Calculated properties

| formula | symmetry | method | result |
|---|---|---|---|
| RbPtNpS$_{3}$ | Cmcm, #63 | r²SCAN+rVV10 | sizes of spin moments (with spin-orbit coupling, Pt) 0.18 μB; sizes of spin moments (with spin-orbit coupling, Np) 2.75 μB |
| PbNp(PO$_{4}$)$_{2}$ | R$\bar{3}$, #148 | r²SCAN+U | sizes of spin moments (with spin-orbit coupling, Np) 2.52 μB; net spin moment (with spin-orbit coupling) 2.88 μB per formula unit |
| LaYbO$_{3}$ | Pnma, #62 | DFT-r2SCAN | sizes of spin moments (with spin-orbit coupling, Yb) 0.86 μB; net spin moment (with spin-orbit coupling) 0.92 μB per formula unit |
| CoNb$_{3}$Te$_{8}$ | P$\bar{6}$m2, #187 | r²SCAN+rVV10 | sizes of spin moments (with spin-orbit coupling, Co) 0.24 μB; sizes of spin moments (with spin-orbit coupling, Nb) 0.55 μB; net spin moment (with spin-orbit coupling) 1.03 μB per formula unit |
| C$_{6}$H$_{18}$MnN$_{4}$Se$_{3}$Sn | P$\bar{1}$, #2 | r²SCAN+rVV10 | sizes of spin moments (with spin-orbit coupling, Mn) 4.16 μB |
| BiNiO$_{4}$ | I4$_{1}$md, #109 | r²SCAN+U | sizes of spin moments (with spin-orbit coupling, Ni) 1.17 μB; net spin moment (with spin-orbit coupling) 1.00 μB per formula unit |
| K3CmBr6 | P21/c | r²SCAN+rVV10 | sizes of spin moments (with spin-orbit coupling, Cm) 6.58 μB; net spin moment (with spin-orbit coupling) 6.84 μB per formula unit |
| Ag$_{3}$Cd$_{2}$PuO$_{6}$ | C2/m, #12 | r²SCAN+U | sizes of spin moments (with spin-orbit coupling, Pu) 2.67 μB |
| MnAg$_{2}$Au | Pmm2, #25 | DFT-r2SCAN | sizes of spin moments (with spin-orbit coupling, Mn) 4.22 μB |
| AuCrTe2 | R-3m | r²SCAN+rVV10 | sizes of spin moments (with spin-orbit coupling, Cr) 3.09 μB |
| Rb$_{3}$OsCl$_{8}$ | P6$_{3}$mc, #186 | r²SCAN+rVV10 | sizes of spin moments (with spin-orbit coupling, Os) 1.51 μB; net spin moment (with spin-orbit coupling) 2.90 μB per formula unit |
| Ra3Pa2O7 | I4/mmm | DFT-r2SCAN | sizes of spin moments (with spin-orbit coupling, Pa) 0.67 μB |